trigonal MoNbCSn [No. 164]
functional: rev-vdW-DF2
remark: doubtful: it includes the strain energy of another functional's geometry
formation enthalpy: -0.17 eV per atom

AgSb2Sn [P4mm]
functional: SCAN
remark: doubtful: it includes the strain energy of another functional's geometry
formation enthalpy: 0.25 eV per atom

tetragonal Co₂CrTe₄ [No. 111]
functional: rVV10
remark: not the ground state
formation enthalpy: 0.05 eV per atom

rhombohedral Zn₃InAlS₆ [No. 146]
functional: r2SCAN+D4
remark: doubtful: it includes the strain energy of another functional's geometry
formation enthalpy: -1.04 eV per atom

orthorhombic ordered Mo₁.₅W₀.₅IrNi [No. 42]
functional: DFT (r2SCAN)
formation enthalpy: -0.13 eV per atom

rhombohedral K₂LiP [No. 160]
functional: optB88-vdW
remark: doubtful: it relaxed to a cell whose proportions differ from the given one's by over 8%
formation enthalpy: -0.49 eV per atom

ScGe2GaSeS4 [Cm]
functional: DFT (PBEsol)
formation enthalpy: -0.73 eV per atom

hexagonal La₂LiCuSi₂ [No. 187]
functional: DFT (r2SCAN)
formation enthalpy: -0.62 eV per atom

Lu5In [P4/mmm]
functional: optB88-vdW
formation enthalpy: -0.13 eV per atom

rhombohedral AlRhH₆ [No. 166]
functional: DFT (PBEsol)
formation enthalpy: 0.17 eV per atom

SeP2O6F2 [P-3]
functional: BEEF-vdW
formation enthalpy: -1.78 eV per atom

trigonal In₃Al₃Sb₅As [No. 156]
functional: DFT (LDA)
remark: doubtful: it includes the strain energy of another functional's geometry
formation enthalpy: -0.11 eV per atom

tetragonal BaAu₂Si₂ [No. 139]
functional: PET-MAD-S 1.6 (machine-learned potential)
formation enthalpy: -0.48 eV per atom

rhombohedral ordered Hg₀.₂₅Zn₀.₇₅S [No. 160]
functional: DFT (LDA)
remark: doubtful: it includes the strain energy of another functional's geometry
formation enthalpy: -0.69 eV per atom

trigonal Hf₂Zr₂As [No. 164]
functional: DFT (PBEsol)
formation enthalpy: -0.29 eV per atom

rhombohedral InGa₄Al₂Sb₇ [No. 160]
functional: PET-OMat-S (machine-learned potential)
formation enthalpy: -0.13 eV per atom